Simulation summary

Crystal; Space group; System; Method; Result
Ni2AuIn4 (10-11); R-3m; 7.2 Å thick; HSE12s; calculated band gap Eg 0.00 eV
BaZn2AlGe (100); I4mm; 6.7 Å thick; HSE06; calculated band gap Eg 0.00 eV
CaY2ZrP4; P2/m; substitutional titanium impurity at the yttrium site (site 2 of 2), 1/8 substitution; LDA; density of states within about 0.4 eV of the Fermi energy 0.191 states/eV per atom
MoB; I41/amd; (100) surface, 6.2 Å film; PBEsol; work function φ 4.44 eV